Simulation summary

Within LAK on r²SCAN geometries, a Ga atom (bonded to 4 O; 3.56 Å from the defect) at interstitial H (charge +1; as a hydroxyl; nearest metals Ga at 2.3 Å, Zn at 2.5 Å, Zn at 2.6 Å, Ga at 2.6 Å and Zn at 2.8 Å) in amorphous InGaZnO4 (cooled at 270 K/ps) (remark: such values missed their lab check; a learned potential made the glass; includes a lasting rearrangement of the glass) is found to have a ⁷¹Ga quadrupolar coupling constant C_Q of 19.4 MHz.
Within r2SCAN meta-GGA, a Ga atom (bonded to 4 O at 1.82 to 1.90 Å) (the lower in coupling of 2 such) in amorphous In-Ga-Zn oxide (In:Ga:Zn = 4:2:3) (defect-free, quenched sample 5) (remark: such values missed their lab check; a learned potential made the glass; the sign means little, as η is near 1) is found to have a ⁷¹Ga quadrupolar coupling constant C_Q of -15.8 MHz and an EFG tensor asymmetry of 0.94.
Within HSE06 on r²SCAN geometries, a Ga atom (bonded to 4 O; 2.28 Å from the defect) at interstitial H (charge -1; as H on metal; nearest metals In at 1.7 Å, Zn at 1.9 Å, Ga at 2.3 Å, Ga at 2.9 Å and In at 3.3 Å) in amorphous phase of In-Ga-Zn-O with 1:3:2 cation stoichiometry (remark: such values missed their lab check; a learned potential made the glass; usually not the lowest form at this charge) is found to have a ⁷¹Ga quadrupolar coupling constant C_Q of 22.2 MHz.
Within r2SCAN meta-GGA, a Ga atom (bonded to 4 O; 2.29 Å from the defect) at interstitial H (charge +1; as a hydroxyl; nearest metals Ga at 2.3 Å, Ga at 2.3 Å, Zn at 2.4 Å, Zn at 2.5 Å and In at 2.6 Å) in amorphous phase of In-Ga-Zn-O with 2:2:1 cation stoichiometry (remark: such values missed their lab check; a learned potential made the glass; includes a lasting rearrangement of the glass) is found to have a ⁷¹Ga quadrupolar coupling constant C_Q of 24.6 MHz and an EFG tensor asymmetry of 0.45.
A Ga atom (bonded to 4 O; 3.40 Å from the defect) at an O vacancy (charge 0; the missing O was bonded to 1 In and 2 Ga; nearest metals In at 1.5 Å, Ga at 1.8 Å, Ga at 2.5 Å, Ga at 3.4 Å and Ga at 3.7 Å) in amorphous In-Ga-O with In:Ga = 1:5 was studied in r2SCAN meta-GGA (remark: such values missed their lab check; a learned potential made the glass), where its ⁷¹Ga quadrupolar coupling constant C_Q equals 16.8 MHz and its EFG tensor asymmetry equals 0.19.
A Ga atom (bonded to 4 O at 1.83 to 1.89 Å) (the lower in coupling of 2 such) in Ga2O3 in the amorphous phase (defect-free, melt-quenched sample 3) was studied in r2SCAN meta-GGA (remark: such values missed their lab check; a learned potential made the glass), where its ⁷¹Ga quadrupolar coupling constant C_Q equals -15.2 MHz and its EFG tensor asymmetry equals 0.44.
A Ga atom (bonded to 4 O; 3.42 Å from the defect) at interstitial H (charge -1; as H on metal; nearest metals Zn at 1.8 Å, In at 1.9 Å, Ga at 2.9 Å, Zn at 3.1 Å and In at 3.1 Å) in amorphous phase of In-Ga-Zn-O with 3:2:1 cation stoichiometry was studied in LAK on r²SCAN geometries (remark: such values missed their lab check; a learned potential made the glass; usually not the lowest form at this charge), where its ⁷¹Ga quadrupolar coupling constant C_Q equals -21.1 MHz.
A Ga atom (bonded to 4 O; 3.21 Å from the defect) at interstitial H (charge +1; as a hydroxyl; nearest metals Ga at 2.4 Å, Zn at 2.6 Å, Zn at 2.7 Å, Zn at 2.8 Å and Ga at 3.2 Å) in amorphous phase of In-Ga-Zn-O with 1:3:6 cation stoichiometry was studied in r2SCAN meta-GGA (remark: such values missed their lab check; a learned potential made the glass), where its ⁷¹Ga quadrupolar coupling constant C_Q equals 10.0 MHz and its EFG tensor asymmetry equals 0.73.
A Ga atom (bonded to 4 O; 3.92 Å from the defect) at an O vacancy holding two H (charge +2; as one H on metal and a hydroxyl; the missing O was bonded to 1 In and 2 Ga; nearest metals Ga at 1.6 Å, Ga at 2.0 Å, In at 2.6 Å, Ga at 3.2 Å and Ga at 3.3 Å) in amorphous phase of In-Ga-Zn-O with 1:4:1 cation stoichiometry was studied in HSE06 on r²SCAN geometries (remark: such values missed their lab check; a learned potential made the glass), where its ⁷¹Ga quadrupolar coupling constant C_Q equals 11.7 MHz.
Within HSE06 on r²SCAN geometries, a Ga atom (bonded to 4 O and 1 H; to 4 O without the defect; 1.98 Å from the defect) at an O vacancy holding one H (charge +1; as H on metal; the missing O was bonded to 3 Ga; nearest metals Ga at 1.8 Å, Ga at 2.2 Å, Ga at 2.4 Å, Ga at 3.3 Å and Ga at 3.5 Å) in amorphous Ga-Zn oxide (Ga:Zn = 5:1) (remark: such values missed their lab check; a learned potential made the glass) is found to have a ⁷¹Ga quadrupolar coupling constant C_Q of -26.4 MHz.
Within LAK on r²SCAN geometries, a Ga atom (bonded to 4 O; 3.93 Å from the defect) at interstitial H (charge -1; as a hydroxyl; nearest metals Zn at 2.3 Å, Zn at 2.6 Å, Zn at 2.6 Å, In at 2.7 Å and Ga at 3.0 Å) in amorphous phase of In-Ga-Zn-O with 5:1:3 cation stoichiometry (remark: such values missed their lab check; a learned potential made the glass; it may ionize in a larger cell; metals trap two of the electrons, and in HSE06 such forms are almost never as stable as charge +1) is found to have a ⁷¹Ga quadrupolar coupling constant C_Q of 18.6 MHz.
A Ga atom (bonded to 4 O; to 5 O without the defect; 2.36 Å from the defect) at an O vacancy holding one H (charge +1; as H on metal; the missing O was bonded to 2 Ga and 1 Zn; nearest metals Ga at 1.9 Å, Zn at 1.9 Å, Ga at 2.4 Å, Ga at 2.4 Å and Ga at 3.4 Å) in amorphous phase of In-Ga-Zn-O with 2:1:1 cation stoichiometry was studied in LAK on r²SCAN geometries (remark: such values missed their lab check; a learned potential made the glass), where its ⁷¹Ga quadrupolar coupling constant C_Q equals 23.8 MHz.
Within LAK on r²SCAN geometries, a Ga atom (neighbours O at 1.79, 1.84, 1.92 and 1.95 Å; nearest metal Zn at 2.73 Å; 2.45 Å from the defect) at interstitial H (charge +1; as a hydroxyl; nearest metals Ga at 2.5 Å, Zn at 2.6 Å, Zn at 2.6 Å, Ga at 2.7 Å and In at 2.7 Å) in amorphous phase of In-Ga-Zn-O with 1:1:2 cation stoichiometry (remark: such values missed their lab check; a learned potential made the glass) is found to have a ⁷¹Ga quadrupolar coupling constant C_Q of -27.8 MHz and an EFG tensor asymmetry of 0.80.
Within LAK on r²SCAN geometries, a Ga atom (bonded to 5 O; 3.96 Å from the defect) at an O vacancy (charge +2; the missing O was bonded to 3 In; nearest metals In at 1.9 Å, In at 2.2 Å, In at 2.6 Å, In at 3.5 Å and In at 3.7 Å) in amorphous phase of In-Ga-Zn-O with 10:1:1 cation stoichiometry (remark: such values missed their lab check; a learned potential made the glass; the structure isn't a minimum in HSE06; includes a lasting rearrangement of the glass) is found to have a ⁷¹Ga quadrupolar coupling constant C_Q of 11.8 MHz.
A Ga atom (neighbours O at 1.79, 1.84 and 1.90 Å; H at 1.64 Å; nearest metal Ga at 3.00 Å; 1.64 Å from the defect) at an O vacancy holding one H (charge +1; as H on metal; the missing O was bonded to 3 Ga; nearest metals Ga at 1.8 Å, Ga at 2.0 Å, Ga at 2.3 Å, Ga at 3.3 Å and Zn at 3.4 Å) in amorphous Ga-Zn-O with Ga:Zn = 2:1 was studied in HSE06 on r²SCAN geometries (remark: such values missed their lab check; a learned potential made the glass), where its ⁷¹Ga quadrupolar coupling constant C_Q equals 21.2 MHz and its EFG tensor asymmetry equals 0.36.
A Ga atom (bonded to 4 O at 1.80 to 1.85 Å) in amorphous In-Ga oxide (In:Ga = 1:1) (defect-free, quenched sample 4) was studied in r²SCAN with semicore states (remark: such values missed their lab check; a learned potential made the glass), where its ⁷¹Ga quadrupolar coupling constant C_Q equals -13.8 MHz.
A Ga atom (bonded to 5 O; 3.69 Å from the defect) at interstitial H (charge -1; as H on metal; nearest metals Zn at 1.5 Å, Zn at 1.9 Å, Zn at 2.3 Å, In at 2.7 Å and Zn at 3.3 Å) in amorphous In-Ga-Zn oxide (In:Ga:Zn = 2:1:2) was studied in LAK on r²SCAN geometries (remark: such values missed their lab check; a learned potential made the glass; usually not the lowest form at this charge; includes a lasting rearrangement of the glass), where its ⁷¹Ga quadrupolar coupling constant C_Q equals -11.7 MHz.
Within r2SCAN meta-GGA, a Ga atom (bonded to 4 O; 3.89 Å from the defect) at an O vacancy holding one H (charge +1; as H on metal; the missing O was bonded to 1 In, 2 Ga and 1 Zn; nearest metals Ga at 1.8 Å, Ga at 2.1 Å, In at 2.2 Å, Zn at 2.4 Å and Zn at 3.6 Å) in amorphous phase of In-Ga-Zn-O with 1:2:1 cation stoichiometry (remark: such values missed their lab check; a learned potential made the glass; the sign means little, as η is near 1) is found to have a ⁷¹Ga quadrupolar coupling constant C_Q of -9.0 MHz and an EFG tensor asymmetry of 0.95.
A Ga atom (bonded to 4 O at 1.83 to 1.88 Å) (the highest in coupling of 3 such) in amorphous Ga-Zn oxide (Ga:Zn = 1:2) (defect-free, quenched sample 2) was studied in HSE06 on r²SCAN geometries (remark: such values missed their lab check; a learned potential made the glass), where its ⁷¹Ga quadrupolar coupling constant C_Q equals 20.7 MHz.
A Ga atom (bonded to 4 O; 3.78 Å from the defect) at an O vacancy holding one H (charge +1; as H on metal; the missing O was bonded to 4 Zn; nearest metals Zn at 1.8 Å, Zn at 1.9 Å, Zn at 1.9 Å, Zn at 2.7 Å and Ga at 3.8 Å) in amorphous Ga-Zn oxide (Ga:Zn = 1:5) was studied in r2SCAN meta-GGA (remark: such values missed their lab check; a learned potential made the glass), where its ⁷¹Ga quadrupolar coupling constant C_Q equals 29.7 MHz and its EFG tensor asymmetry equals 0.71.
A Ga atom (bonded to 4 O; 3.00 Å from the defect) at an O vacancy holding one H (charge +1; as H on metal; the missing O was bonded to 1 In and 2 Zn; nearest metals Zn at 1.8 Å, In at 2.0 Å, Zn at 3.0 Å, Zn at 3.1 Å and Ga at 3.1 Å) in amorphous phase of In-Ga-Zn-O with 1:1:4 cation stoichiometry was studied in LAK on r²SCAN geometries (remark: such values missed their lab check; a learned potential made the glass), where its ⁷¹Ga quadrupolar coupling constant C_Q equals 21.8 MHz.
A Ga atom (bonded to 5 O at 1.92 to 2.04 Å) in amorphous In-Ga-O with In:Ga = 3:1 (defect-free, melt-quenched sample 1) was studied in HSE06 on r²SCAN geometries (remark: such values missed their lab check; a learned potential made the glass), where its ⁷¹Ga quadrupolar coupling constant C_Q equals 16.3 MHz.